NaHCN2 (#57), gallium-on-carbon substitution (GaC), substituted fraction x = 1/8 by r2SCAN+SOC -> total spin moment m_s of the cell 0.999 Bohr magnetons, maximum site-projected spin moment 0.554 Bohr magnetons, maximum magnitude of the site-projected orbital moment 0.000 Bohr magnetons
CuCo2As2O8 (#2), phosphorus-on-arsenic substitution (PAs), substituted fraction x = 1/8 by DFT (PBEsol) -> total spin moment m_s of the cell 28 Bohr magnetons, maximum site-projected spin moment 2.601 Bohr magnetons
potassium tetrafluoroargentate(III) (#140), neutral silver monovacancy (VAg), simulation box of 24 atoms by PBEsol+SOC -> total spin moment m_s of the cell 2.987 Bohr magnetons, maximum site-projected spin moment 0.544 Bohr magnetons, maximum magnitude of the site-projected orbital moment 0.097 Bohr magnetons
Cu2SiS3 (#36), palladium-on-copper substitution (PdCu), substituted fraction x = 1/12 by AK13 -> total spin moment m_s of the cell 0.994 Bohr magnetons, maximum site-projected spin moment 0.482 Bohr magnetons
orthorhombic CaTiO3 (Pnma), Ta substituting for Ti, 25% Ta by AM05 (remark: doubtful) -> total spin moment m_s of the cell 0.108 Bohr magnetons, maximum site-projected spin moment 0.031 Bohr magnetons
21R-silicon carbide, bismuth-on-silicon substitution (BiSi) (site 2 of 7), 14.3% Bi doping by DFT-LDA -> total spin moment m_s of the cell 0.995 Bohr magnetons, maximum site-projected spin moment 0.707 Bohr magnetons
ramsdellite titanium dioxide, lanthanum-on-titanium substitution (LaTi), substituted fraction x = 1/8 by optPBE-vdW -> total spin moment m_s of the cell 0.997 Bohr magnetons, maximum site-projected spin moment 0.432 Bohr magnetons
cooperite (platinum(II) sulfide), rhenium-on-platinum substitution (RePt), substituted fraction x = 1/16 by r2SCAN meta-GGA (remark: doubtful: the cell's symmetry or starting geometry may have kept it from a lower structure) -> total spin moment m_s of the cell 3 Bohr magnetons, maximum site-projected spin moment 1.797 Bohr magnetons
NiTi2O5 (#63), neutral oxygen monovacancy (VO) (next to 2 Ni and 2 Ti), simulation box of 48 atoms by r2SCAN meta-GGA -> total spin moment m_s of the cell 10 Bohr magnetons, maximum site-projected spin moment 1.657 Bohr magnetons
SrCu2O2 (#141), rubidium-on-strontium substitution (RbSr), substituted fraction x = 1/6 by r2SCAN meta-GGA -> total spin moment m_s of the cell 1 Bohr magnetons, maximum site-projected spin moment 0.132 Bohr magnetons
Sr3CaF8 (#139), neutral native fluorine interstitial (F_i), simulation box of 48 atoms by r2SCAN+D3(BJ) -> total spin moment m_s of the cell 1 Bohr magnetons, maximum site-projected spin moment 0.554 Bohr magnetons
La4MnOS6 (#186), nitrogen-on-oxygen substitution (NO), substituted fraction x = 1/4 by DFT-LDA (remark: not the ground state) -> total spin moment m_s of the cell 19 Bohr magnetons, maximum site-projected spin moment 4.499 Bohr magnetons
Pb2SeTe (P4/mmm), P substituting for Se (site 1 of 2), 1 in 6 by DFT (PBEsol) (remark: doubtful) -> total spin moment m_s of the cell 0.399 Bohr magnetons, maximum site-projected spin moment 0.112 Bohr magnetons
cotunnite hafnium oxide, gold-on-hafnium substitution (AuHf), substituted fraction x = 1/8 by r2SCAN+rVV10 -> total spin moment m_s of the cell 1 Bohr magnetons, maximum site-projected spin moment 0.315 Bohr magnetons
Cd3Zn4S7 (Cm), neutral Zn vacancy (site 2 of 4), 28-atom cell by HSE06 hybrid DFT (remark: doubtful) -> total spin moment m_s of the cell 2 Bohr magnetons
BaGeOsO6 (#149), neutral interstitial copper atom (Cu_i), simulation box of 27 atoms by LDA+U (remark: doubtful: the moment doesn't fit the electron count, so bands are partly filled on this k-mesh) -> total spin moment m_s of the cell 3.419 Bohr magnetons, maximum site-projected spin moment 0.871 Bohr magnetons
InGaSTe (#187), arsenic-on-tellurium substitution (AsTe), substituted fraction x = 1/8 by r2SCAN+D3(BJ) (remark: doubtful) -> total spin moment m_s of the cell 0.112 Bohr magnetons, maximum site-projected spin moment 0.027 Bohr magnetons
CdZn7O8 (P3m1), neutral Zn vacancy (site 3 of 7), 48-atom cell by r2SCAN+D4 (remark: doubtful) -> total spin moment m_s of the cell 1.997 Bohr magnetons
Cs4AuCuAs2 (#12), neutral copper monovacancy (VCu), simulation box of 32 atoms by CAM-B3LYP -> total spin moment m_s of the cell 1 Bohr magnetons, maximum site-projected spin moment 0.207 Bohr magnetons
SiBiTe3, neutral tellurium-on-bismuth antisite defect (TeBi) in a sheet, simulation box of 30 atoms by HSE06+SOC (remark: doubtful) -> total spin moment m_s of the cell 0.261 Bohr magnetons, maximum site-projected spin moment 0.100 Bohr magnetons, maximum magnitude of the site-projected orbital moment 0.063 Bohr magnetons
BaAu2SnS4 (#23), chlorine-on-sulfur substitution (ClS), substituted fraction x = 1/16 by r2SCAN+D3(BJ) -> total spin moment m_s of the cell 1 Bohr magnetons, maximum site-projected spin moment 0.192 Bohr magnetons
Ca4AsS2Cl (#139), silicon-on-arsenic substitution (SiAs), substituted fraction x = 1/4 by r2SCAN meta-GGA -> total spin moment m_s of the cell 1 Bohr magnetons
LaBiAl2O6 (#155), lead-on-bismuth substitution (PbBi), substituted fraction x = 1/4 by HLE17 -> total spin moment m_s of the cell 1.004 Bohr magnetons, maximum site-projected spin moment 0.184 Bohr magnetons
HfSiC2 (P-4m2), B substituting for C, 1 in 16 by DFT (PBEsol) -> total spin moment m_s of the cell 0.915 Bohr magnetons, maximum site-projected spin moment 0.243 Bohr magnetons
ZnBi2MnO6 (#146), mercury-on-zinc substitution (HgZn), substituted fraction x = 1/4 by r2SCAN+rVV10 -> total spin moment m_s of the cell 12 Bohr magnetons, maximum site-projected spin moment 2.604 Bohr magnetons
Y2Mo2O7 pyrochlore, lutetium-on-yttrium substitution (LuY), substituted fraction x = 1/8 by HSE06 hybrid DFT -> total spin moment m_s of the cell 16 Bohr magnetons, maximum site-projected spin moment 1.329 Bohr magnetons
AgTlGeF6 (#149), oxygen-on-fluorine substitution (OF), 16.7% O doping by DFT-LDA -> total spin moment m_s of the cell 1 Bohr magnetons, maximum site-projected spin moment 0.420 Bohr magnetons
Cd4ZnSe2Te3 (#44), neutral cadmium monovacancy (VCd) (site 4 of 4), simulation box of 30 atoms by r2SCAN meta-GGA (remark: doubtful: the moment doesn't fit the electron count, so bands are partly filled on this k-mesh) -> total spin moment m_s of the cell 1.238 Bohr magnetons, maximum site-projected spin moment 0.227 Bohr magnetons
KLaTi2O6 (Imm2), P substituting for O (site 2 of 3), 1 in 24 by BEEF-vdW -> total spin moment m_s of the cell 1 Bohr magnetons, maximum site-projected spin moment 0.357 Bohr magnetons
Sc4C3 (#220), bromine-on-carbon substitution (BrC), substituted fraction x = 1/12 by rev-vdW-DF2 (remark: doubtful: a missing or small moment may come from starting with too little spin, or none) -> total spin moment m_s of the cell 0.001 Bohr magnetons, maximum site-projected spin moment 0.000 Bohr magnetons
Co2GeSi (#146), copper-on-germanium substitution (CuGe) (site 2 of 2), substituted fraction x = 1/8 by r2SCAN meta-GGA (remark: doubtful: the moment doesn't fit the electron count, so bands are partly filled on this k-mesh) -> total spin moment m_s of the cell 4.875 Bohr magnetons, maximum site-projected spin moment 0.823 Bohr magnetons
Sr2ZnO2I2, N substituting for O in a sheet, 1 in 8 by r2SCAN+D4 (remark: doubtful: the moment doesn't fit the electron count, so bands are partly filled on this k-mesh) -> total spin moment m_s of the cell 0.778 Bohr magnetons, maximum site-projected spin moment 0.544 Bohr magnetons